Compound & Space group & Functional & Result \\
\hline
cesium zinc indium chloride CsZnInCl$_6$ & P312 & PET-OMAD-S (machine-learned potential) & Hill-averaged shear modulus G$_H$ 7.31 GPa; isotropic Young's modulus in the Voigt–Reuss–Hill (VRH) scheme 19.36 GPa; elastic tensor component C$_{11}$ 35.51 GPa; elastic tensor component C$_{12}$ 16.23 GPa; elastic tensor component C$_{13}$ 12.03 GPa; elastic tensor component C$_{33}$ 21.56 GPa \\
ordered In$_{0.8}$Ga$_{0.2}$Sb & Imm2 & PET-OMAD-S+D3(BJ) (machine-learned potential) & Hill-averaged shear modulus G$_H$ 21.14 GPa; isotropic Young's modulus in the Voigt–Reuss–Hill (VRH) scheme 55.26 GPa; Poisson's ratio (Hill) 0.307; empirically estimated Vickers hardness 3.192 GPa; polycrystalline longitudinal sound velocity 3.591 km s⁻¹; aggregate shear-wave velocity V$_S$ 1.895 km s⁻¹ \\
Ir1 Li1 Se2 & P$\bar{3}$m1, #164 & MACE-MPA-0 (machine-learned potential) & Hill-averaged shear modulus G$_H$ 24.72 GPa; isotropic Young's modulus in the Voigt–Reuss–Hill (VRH) scheme 62.61 GPa; elastic tensor component C$_{11}$ 142.3 GPa; elastic tensor component C$_{12}$ 60.33 GPa; elastic tensor component C$_{13}$ 25.85 GPa; elastic tensor component C$_{33}$ 29.73 GPa \\
rubidium thallium indium oxide Rb$_2$TlInO$_4$ & P2/m & DFT (PBEsol) & Hill-averaged shear modulus G$_H$ 39.32 GPa; isotropic Young's modulus in the Voigt–Reuss–Hill (VRH) scheme 102.5 GPa; Poisson's ratio (Hill) 0.304; polycrystalline longitudinal sound velocity 4.405 km s⁻¹; aggregate shear-wave velocity V$_S$ 2.337 km s⁻¹ \\
barium gallium antimonide BaGaSb & P3m1 & DFT (PBEsol) & Hill-averaged shear modulus G$_H$ 21.61 GPa; isotropic Young's modulus in the Voigt–Reuss–Hill (VRH) scheme 54.69 GPa; elastic tensor component C$_{11}$ 71.45 GPa; elastic tensor component C$_{12}$ 20.70 GPa; elastic tensor component C$_{13}$ 29.46 GPa; elastic tensor component C$_{33}$ 49.89 GPa \\
ZrPtNi4 & F-43m & EAM (force field) & Hill-averaged shear modulus G$_H$ 70.02 GPa; isotropic Young's modulus in the Voigt–Reuss–Hill (VRH) scheme 187.1 GPa; elastic tensor component C$_{11}$ 266.1 GPa; elastic tensor component C$_{12}$ 152.6 GPa; elastic tensor component C$_{44}$ 80.61 GPa; Poisson's ratio (Hill) 0.336 \\
NbZrCB & P4/mmm & MACE-MPA-0 (machine-learned potential) & Hill-averaged shear modulus G$_H$ 156.6 GPa; isotropic Young's modulus in the Voigt–Reuss–Hill (VRH) scheme 387.5 GPa; elastic tensor component C$_{11}$ 429.4 GPa; elastic tensor component C$_{12}$ 168.9 GPa; elastic tensor component C$_{13}$ 115.9 GPa; elastic tensor component C$_{33}$ 553.9 GPa \\
intermetallic BaMg$_2$Cu$_2$ & I4/mmm & PET-MAD-S 1.6 (machine-learned potential) & Hill-averaged shear modulus G$_H$ 14.09 GPa; isotropic Young's modulus in the Voigt–Reuss–Hill (VRH) scheme 37.86 GPa; elastic tensor component C$_{11}$ 53.41 GPa; elastic tensor component C$_{12}$ 35.68 GPa; elastic tensor component C$_{13}$ 33.68 GPa; elastic tensor component C$_{33}$ 49.87 GPa \\